First-principles data

Calculations on gaseous Ti(tBu)(OMe)3⁻ (doublet, anion of: (tert-butyl)trimethoxotitanium) with ωB97X-D3(BJ) yield a ZPVE of 6.587 eV.
With ωB97X-D3(BJ), we obtain for gaseous Y(NH2)(OiPr)2⁻ (doublet, anion of: amidodiisopropoxoyttrium) a ZPVE of 5.927 eV.
With ωB97X-D3(BJ), we obtain for gaseous TiPh(OMe)3⁻ (doublet, anion of: trimethoxo(phenyl)titanium) a ZPVE of 5.782 eV.
Calculations on gaseous CrO2(OH)(OtBu)⁻ (doublet, anion of: (tert-butoxo)(hydroxo)dioxochromium) with ωB97X-D3(BJ) yield a ZPVE of 3.979 eV.
With ωB97X-D3(BJ), we obtain for gaseous NbCl4(OtBu)⁺ (doublet, cation of: (tert-butoxo)tetrachloroniobium) (remark: the ion is at best metastable) a ZPVE of 3.588 eV.
With ωB97X-D3(BJ), we obtain for gaseous NbF5(PMe3)⁺ (doublet, in loosely held pieces, cation of: pentafluoro(trimethylphosphine)niobium) a ZPVE of 3.421 eV.
Calculations on gaseous Hf(OMe)4(SMe2)⁺ (doublet, cation of: (dimethyl sulfide)tetramethoxohafnium) with ωB97X-D3(BJ) yield a ZPVE of 6.665 eV.
With ωB97X-D3(BJ), we obtain for gaseous NbF5(NCMe) (name: (acetonitrile)pentafluoroniobium) a ZPVE of 1.606 eV.